Calculated properties

- triclinic TaZn₇Ge₈As₁₂P₄ (P1, triclinic): HSEsol calculated band gap 0.0 eV
- Ba8HfZr7O24 (Pm-3m): r²SCAN0 calculated band gap 5.9 eV
- tetragonal LiUF₅ (I4₁/a, tetragonal): r²SCAN+rVV10 modulus of rigidity 46 GPa, Young's modulus 117 GPa
- orthorhombic BaBiO₂Cl (Cmcm, orthorhombic): r²SCAN+rVV10 ΔHf -2.3 eV per atom
- tetragonal RbNdTe₄ (P4/nbm, tetragonal): HSE06+D3 (remark: 4f moments left out) net magnetic moment μ 0.0 μB/atom
- La8YbHf15Ir16 (P-4m2): r2SCAN average volume per atom 23 A^3/atom
- tetragonal PtGaO₄ (I4₁md, tetragonal): HSE06 calculated band gap 0.2 eV
- Cd2Zn2TeSe3 (C2): r2SCAN average volume per atom 27 A^3/atom
- rhombohedral ScInSe₂ (R3̄m, rhombohedral): HSE06 net magnetic moment μ 0.0 μB/atom
- triclinic MnSc₇W₁₂O₄₈ (P1, triclinic): PBE0 average volume per atom 18 A^3/atom
- AgRhS2 (R3m): the Wannier-Mott model (on r²SCAN's masses and permittivity) (remark: by the Wannier-Mott model) calculated Eb of the optical-gap exciton 0.01 eV
- orthorhombic ZrFe₃Ge₂ (Pmmn, orthorhombic): r2SCAN calculated band gap 0.0 eV